DFT results

tetragonal Co₂GaIr₂MgTi₂ (P-4m2) was studied in r2SCAN, where its near-Fermi-level density of states (DOS, window half-width ≈ 0.2 eV) equals 0.321 states/eV per atom, its degree of spin polarisation around E_F equals 71.21 %, its modulus of rigidity (Hill average) equals 82.82 GPa, its Hill Young's modulus E_H equals 215.8 GPa, its elastic stiffness coefficient c11 equals 316.1 GPa and its elastic stiffness coefficient c12 equals 85.48 GPa.
Within optB88-vdW, tetragonal Hf₄N₄Zr (I4/m) is found to have a near-Fermi-level density of states (DOS, window half-width ≈ 0.2 eV) of 0.426 states/eV per atom.
Within r2SCAN, Ni2FeAl (Fm-3m) is found to have a near-Fermi-level density of states (DOS, window half-width ≈ 0.2 eV) of 0.793 states/eV per atom, a mean Fermi speed of 3.640 10⁵ m/s, a degree of spin polarisation around E_F of -57.98 % and a largest single-site spin moment (m_max) of 3.254 μB.
TaNbTi4Mo2 (P-4m2) was studied in OFR2, where its near-Fermi-level density of states (DOS, window half-width ≈ 0.2 eV) equals 1.854 states/eV per atom.